Simulation summary

compound & space group & theory & magnetic moment [μB/atom] \\
\hline
LiAlSnSe4 & I-4, no. 82 & r²SCAN+rVV10 & 0.00 \\